Computed values

Calculations on a 2D form of lead(II) oxide with DFT-LDA yield a conduction band minimum below the vacuum level of 2.43 eV.